TiGeO4 (P2/c, No. 13)
functional: r2SCAN
mean distance d_avg of the 6 nearest atoms from the Ti site: 1.962 Å

Na2Li2TiO4 (C2/m, No. 12)
functional: r2SCAN
mean distance d_avg of the 6 nearest atoms from the Ti site: 2.008 Å

W2TiS5Te (Cm, No. 8)
functional: r2SCAN+D3(BJ)
mean distance d_avg of the 6 nearest atoms from the Ti site: 2.480 Å

TiSi3O8 (C2/m, No. 12)
functional: r2SCAN
mean distance d_avg of the 6 nearest atoms from the Ti site: 1.928 Å